Computed values

At the HSE06 hybrid DFT level, MnZn2CoSe4 (P-42m) (+1.5% uniaxial strain along [001]) shows a largest atomic spin magnetic moment of 4.417 Bohr magnetons, an energy difference ΔE with respect to the unstrained lattice of 0.778 meV/atom and a uniaxial stress σ (positive in tension) of 0.682 GPa.
According to DFT (PBEsol), CsNaMg2P2 (P4mm) (remark: without LO-TO splitting) has a maximum zone-center phonon frequency (no LO-TO splitting) of 346 cm-1.
According to DFT-LDA, LuZr3In2 (P-3m1) (on the lattice of HfZr3In2) has a theoretical bandgap energy of 0.00 eV.
According to r2SCAN-L, NbPtCu4 (F-43m) has an electronic density of states near the Fermi level (within about 0.2 eV) of 0.606 states/eV per atom.
At the HISS level, PbGe5 (P-4m2) shows a theoretical bandgap energy of 0.00 eV.
According to HISS, SrZnOTe (P63mc) has a mean atomic volume of 23.4 A^3/atom.
At the r2SCAN meta-GGA level, HfCuGeSi (P4/nmm) shows a resistivity ρ at 300 K of 19.4 μΩ cm.
According to PET-OMat-S (machine-learned potential), NaLiTlSb (R3m) (remark: without LO-TO splitting) has a maximum zone-center phonon frequency (no LO-TO splitting) of 334 cm-1.
According to PBEsol0, Al8PAs6Sb (R3m) has a theoretical direct gap Eg,dir of 2.157 eV.
According to DFT (PBEsol), Pb5SnS4Se2 (P-3m1) (-1.2% biaxial strain in the (11-20) plane) has a lowest zone-centre optic mode frequency (negative when imaginary) of 22.02 cm-1.
At the DFT (PBEsol) level, K2NaIrH6 (Fm-3m) shows an electron effective mass m* of 0.47 m₀.
According to HISS+SOC, Sn3Si5GeC3 (Cm) (+1.5% biaxial strain in the (001) plane) has a theoretical direct gap Eg,dir of 0.593 eV, an energy difference ΔE with respect to the unstrained lattice of 6.939 meV/atom and an average in-plane stress (tensile positive) of 4.045 GPa.